Crystal & Space group & Case & Method & Remark & Result \\
\hline
ZrSi & Cmcm, orthorhombic & substitutional Zr on the Si sublattice paired with a single Si vacancy & DFT (r2SCAN) & not checked against measurements & pressure derivative of the migration enthalpy, ∂H$_{m}$/∂p, for hops along c 6.1 Å^3; Vineyard prefactor of the jump rate, c-axis hop 20 THz; unstable-mode frequency (magnitude) at the saddle point for diffusion along [001] 1.5 THz \\
MoSi$_{2}$ & I4/mmm, tetragonal & paired Mo and Si vacancies & DFT (r2SCAN) & not checked against measurements; a lower path may exist; uses lower magnetic states in which it wasn't relaxed & pressure derivative of the migration enthalpy, ∂H$_{m}$/∂p, for jumps within the basal plane 0.2 Å^3; magnitude of the imaginary frequency at the saddle point for basal-plane migration 4.8 THz \\